Formula & Symmetry & Case & Method & E(ε) − E(0) [meV per atom] & Average in-plane stress (tensile positive) [GPa] \\
\hline
hexagonal zinc telluride & P63mc, No. 186 & +1% biaxial strain parallel to (11-20) & r²SCAN & 1.707 & 0.953 \\